Computed values

## BaTiNiAs2 (space group I-4m2), (100) surface, 6.0 Å film
vdW-DF-cx results
workfunction: 3.3 eV

## tetragonal MnKF₃ (space group I4/mcm, tetragonal), Cu-on-Mn substitution, 1 in every 8 substituted
r²SCAN+rVV10 results
total spin magnetic moment of the cell: 4 μB
largest atomic spin magnetic moment: 4.349 μB

## monoclinic CdAlAg₁₀ (space group C2/m, monoclinic)
MACE-MPA-0 (machine-learned potential) results
GH: 22.51 GPa
isotropic Young's modulus in the Voigt–Reuss–Hill (VRH) scheme: 61.67 GPa
largest normal-mode wavenumber at the simulation cell's Brillouin-zone center: 168.7 cm^-1
mixing energy relative to Ag₅Al and Ag₅Cd in the C2/m structure: -1.226 meV atom⁻¹
ν_VRH: 0.370
longitudinal sound speed in the polycrystalline material: 3.410 km s⁻¹

## monoclinic SnPdSe₄ (space group P2/m, monoclinic), sheet, 3L
r²SCAN+D3(BJ) results
cleavage energy Ecl: 0.4 J m⁻²

## monoclinic Mo₂Ti₄Ge₅ (space group C2/c, monoclinic)
r²SCAN+SOC results
DOS within ~0.4 eV of EF: 0.578 states/eV per atom

## cubic Cs₂GeBr₆ (space group Fm3̄m, cubic)
DFT-LDA results
remark: doubtful: it includes the strain energy of another functional's geometry
E_f: -1.4 eV/atom

## Cu2ZnSnSe4 (space group I-42m), Ge substituting for Se, 12.5% Ge
r2SCAN meta-GGA results
unit-cell parameter a: 5.663 Å
unit cell dimension c: 11.53 Å
⟨d⟩ from the doped site to its 4 NNs: 2.465 Å
ΔV/V (per-atom volumes): -0.069 %

## V3WCr (space group C2/m)
DFT (PBEsol) results
elastic-constant Debye temperature TD: 366.7 K

## Mg3Zn5O8 (space group Pm)
AM05 results
direction-averaged hole mass mh (harmonic mean): 0.738 m_e

## RuAl2 (space group Fddd), Sb substituting for Al, 1 in 16
DFT (PBEsol) results
remark: doubtful
total spin magnetic moment of the cell: 0.128 μB
largest atomic spin magnetic moment: 0.022 μB

## monoclinic Au₃SrSi₂ (space group C2/m, monoclinic), (100) face, slab thickness = 7.3 Å
r²SCAN+D3(BJ)-ATM+SOC results
workfunction: 3.4 eV

## NbPtAu (space group Cmcm), (001) surface, 4.6 Å film
DFT-LDA results
workfunction: 5.2 eV

## tetragonal HfSc₂Mg (space group P4/mmm, tetragonal), neutral Sc vacancy, supercell size: 48 atoms
HSEsol results
DOS within ~0.4 eV of EF: 0.714 states/eV per atom

## tetragonal In₅AsSb₄ (space group I4̄, tetragonal)
HISS+SOC results
computed E_gap: 0.3 eV

## trigonal CdGeTeO₆ (space group P312, trigonal)
r²SCAN0 results
computed maximum gap around the Fermi energy: 5.069 eV
computed occupied-unoccupied gap: 5.069 eV

## rhombohedral Ti₆ZrGe₄ (space group R3̄m, rhombohedral)
HSE06 hybrid DFT results
remark: doubtful: it includes the strain energy of another functional's geometry
E_f: -0.7 eV/atom

## monoclinic CrTi₅N₆ (space group C2/m, monoclinic), W-on-Ti substitution (site 3 of 3), 1 in every 15 substituted
r2SCAN meta-GGA results
remark: not the ground state; doubtful: it includes the strain energy of another functional's geometry
ΔE_sub: 3.8 eV

## rhombohedral Al₄Co₂Rh (space group R3̄m, rhombohedral)
r2SCAN meta-GGA results
atomic volume: 13 Å³/atom

## monoclinic CrScNa₂Se₄ (space group P2/m, monoclinic)
r²SCAN+rVV10 results
computed maximum gap around the Fermi energy: 0.876 eV
computed occupied-unoccupied gap: 0.876 eV

## tetragonal Ta₂Ti (space group I4/mmm, tetragonal), (110) face, slab thickness = 13.9 Å
vdW-DF-C09 results
computed E_gap: 0.0 eV

## LaPt6Ge3Si (space group P-6m2)
r2SCAN meta-GGA results
unit-cell parameter a: 7.240 Å
unit cell dimension c: 4.035 Å

## monoclinic SnAg₂SSe₂ (space group Cm, monoclinic), Hg-on-Ag substitution, 1 in every 12 substituted
PET-MAD-S 1.6 (machine-learned potential) results
ΔE_sub: 0.1 eV

## tetragonal AgNi₂Si (space group P4/mmm, tetragonal), (110) face, slab thickness = 7.7 Å
DFT (PBEsol) results
computed E_gap: 0.0 eV

## tetragonal NbYSi (space group I4/mmm, tetragonal), (100) face, slab thickness = 7.9 Å
DFT (PBEsol) results
workfunction: 3.6 eV

## tetragonal IrBaGe (space group P4/nmm, tetragonal), (100) face, slab thickness = 6.3 Å
HSE06 hybrid DFT results
computed E_gap: 0.0 eV

## triclinic Sn₃In₂Mg₃ (space group P1̄, triclinic)
AM05 results
DOS within ~0.4 eV of EF: 0.414 states/eV per atom

## tetragonal Al₃FeMn₂ (space group P4/mmm, tetragonal), (110) face, slab thickness = 4.0 Å
PBEsol+SOC results
surface energy per unit area: 2.1 J m⁻²

## Y3Au7Ga4 (space group P-1), neutral Y vacancy (site 2 of 2), 28-atom cell, from the pure elements
MS0 results
remark: doubtful: it includes the strain energy of another functional's geometry
E_f: 3.9 eV

## hexagonal Al₃PdSr₃Ge₂ (space group P6̄2m, hexagonal)
DFT (PBEsol) results
elastic-constant Debye temperature TD: 324.3 K

## 3R-WS2 (space group R3m)
rev-vdW-DF2 results
bulk modulus: 59 GPa
expt.: WS2 (P63/mmc): bulk modulus = 61 GPa

## La4PoTe3 (space group Pm-3m)
HSEsol results
DOS within ~0.4 eV of EF: 0.557 states/eV per atom

## Ag4In2B2PSe7 (space group P1), close pair
r2SCAN meta-GGA results
unit-cell parameter a: 8.281 Å
unit-cell parameter b: 8.276 Å
unit cell dimension c: 12.20 Å
shortest P···P pair distance d_min: 3.203 Å